Q: What does N12 give for NiPd₂PtSi₂ (space group P2₁/m, monoclinic) (4 + 4 superlattice)?
A: The volume is 14 Å³ per atom.